* a-TiO2 slab with 4.1 surface OH per nm², reaction [C6H6N]* + MoCl5 → Cl* + [C6H6N]MoCl4 at a full inhibitor layer of aniline (bound by aniline + OH* → C6H6N* + H2O; 2.7 per nm²), less one molecule per cell,, 1.46 nm² periodic slab, gas held at 10 Pa: transition-state theory on optB88-vdW//r²SCAN+rVV10 (remark: not checked against measurements; from a constrained structure, not a true saddle; in the adsorbed product the ligand only bridges to the surface; one patch of a glass that a learned potential made; the products lie above the transition state; the separated products may be too high; with estimated vibrations) log10 of the site-normalised net rate (s⁻¹) at 250 °C, parallel reactions not considered 4.1, log10 of the site-normalised net rate (s⁻¹) at 400 °C, parallel reactions not considered 4.1, log10 of the site-normalised net rate (s⁻¹) at 550 °C, parallel reactions not considered 4.0
* amorphous Al2O3 with 7.2 OH per nm², surface O atom (bonded to H and 2 Al; donating an H bond to O; 2.5 Å below the adsorbate-free surface's top heavy atom) beside reacted SiCl2 (turned into Cl2HOSi (with OH from the slab, on Al)), coverage 0.90 per nm²: r²SCAN ΔSCF on r²SCAN+rVV10 geometries (remark: its lab check passed, but had no case like this; one small patch, and a learned potential made the glass; the surface is metastable, as it has a lower form; other products may be lower) O 1s core-electron binding energy (CEBE) from the adsorbate-free substrate's vacuum level on a scale anchored to one measured line 537.83 eV, EB(O 1s) − EB(substrate O 1s) 1.79 eV, initial-state term of ΔEB(O 1s) relative to the substrate line 1.28 eV, final-state contribution to the O 1s core-level shift relative to the substrate peak 0.51 eV
* gaseous Rh(MeCp)2⁻, triplet, anion of: bis(methylcyclopentadienyl)rhodium: r²SCAN-D4//ωB97X-D3(BJ) (remark: a ground state's spin is unsure) singlet–triplet splitting ΔEST (singlet minus triplet, no ZPE) 0.02 eV
* polar orthorhombic Hf0.5Zr0.5O2 whose cation sites are 12.5% Al and 6.25% Ti, with 3.12% of the O sites vacant to compensate, zero external stress, random alloy modelled by one Hf13Zr13Al4Ti2O62 SQS: r²SCAN+rVV10 (remark: a more distorted form of the stress-free polar phase is lower) cell volume divided by the number of cation sites 32.98 Å^3, mean polar off-site displacement of the anion sublattice from fluorite 0.199 Å
* W2OsB2 [Pnnm], r²SCAN geometry, c < a < b setting: LAK ballistic-limit conductance per cross-sectional area, current crossing the (001) plane 0.640 ×10¹⁵ S/m², ballistic-limit conductance per cross-sectional area, current crossing the (100) plane 0.441 ×10¹⁵ S/m², ballistic-limit conductance per cross-sectional area, current crossing the (010) plane 0.514 ×10¹⁵ S/m², ballistic-limit conductance per cross-sectional area, current crossing the (110) plane 0.473 ×10¹⁵ S/m², ballistic-limit conductance per cross-sectional area, current crossing the (101) plane 0.606 ×10¹⁵ S/m², ballistic-limit conductance per cross-sectional area, current crossing the (011) plane 0.630 ×10¹⁵ S/m²
* a free-standing (010) film of 6 cation layers cut from monoclinic (P21/c) ZrO2, with 2 HCl taken up on each face per 27 Å² cell: LDA on r²SCAN+rVV10 geometries (remark: not checked against measurements; sensitive to the arrangement of H) magnitude of the vacuum-level step across the film 0.00 eV
* gaseous Fe(OH)(Me-amd)⁺, sextet, cation of: (N,N'-dimethylacetamidinato)(hydroxo)iron: ωB97M-V//ωB97X-D3(BJ) (remark: the quartet is spin-contaminated, so the true gap may differ much) electronic energy gap (quartet minus sextet) 0.30 eV
* low-k organosilicate glass (SiCOH) with a 2:3 CH3:Si ratio (Si27C18O45H54 supercell), reaction Si-CH3 + CH3OH → Si-OCH3 + CH4 of one molecule with one Si-CH3 bond, lowest among the bonds of this kind examined: r²SCAN on r²SCAN+rVV10 geometries (remark: the same calculation in r2SCAN+rVV10 missed its lab check on reaction energies; the glass is a bond-switching model) ΔE_rxn (vs. free molecule + empty glass, by-product removed to the gas phase, negative = favourable) -1.34 eV
* Σ17 (223)[1-10] symmetric tilt grain boundary in CsCl-type RhAl: RPBE (remark: not checked against measurements) GB energy 1.391 J/m²
* gaseous Ge(triaz)2, triaz: 1,3-diisopropyltriazenido: ωB97M-V//PBE0-D3(BJ) ground-state multiplicity 1
* gaseous InMe(NMe3), name: methyl(trimethylamine)indium: ωB97X-D3(BJ) E_ZPE 4.265 eV
* gaseous ZrCl: r²SCAN-D4//PBE0-D3(BJ) (remark: spin-orbit coupling is treated only roughly; a ground state's spin is unsure) ΔE(BS doublet − quartet) 21.0 kJ/mol
* monoclinic Ga2O3, H–vacancy defect pair (H_i–V_O), O site type: 3 × Ga at mean 1.91 Å, spin polarization 1 μB at q = +2 and 0 μB at q = +1, metastable minimum used for q = +2: DD-r²SCAN (remark: one charge is never the lowest (negative U); the pair isn't bound at some charges) generalized coordinate change ΔQ, charge states +2/+1 2.76 amu^½ Å, max. atomic displacement, +2/+1 0.26 Å
* GaMe3 adsorbed on Si(100)-(2×1), with one Cl on each dimer atom, coverage 0.85 per nm², intact: r²SCAN+rVV10 (remark: at best metastable, as a reacted form is lower in r2SCAN+rVV10) shortest non-bonded adsorbate Ga to surface Cl distance 3.12 Å
* α-GeTe [R3m], As on Te's site: r²SCAN+rVV10 with HSE06 band edges (remark: this method missed its lab check) most positive stable charge 0.00 e, lower limit of the stable charge states -1 e
* wurtzite AlN [P63mc], P at an interstitial site (P_i), defect charge -1, conc. 1E20 cm-3, w/o free-carrier scattering, directional avg.: HSE06 (partly with r²SCAN force constants) + T-matrix and Boltzmann transport (remark: the same calculation in r2SCAN missed its lab check on dopants that give free carriers; the defect's scattering is probably a little low) relative decrease in lattice thermal conductivity κL at 300 K 73 %, increase in inverse thermal conductivity at 300 K 8.1 m K/kW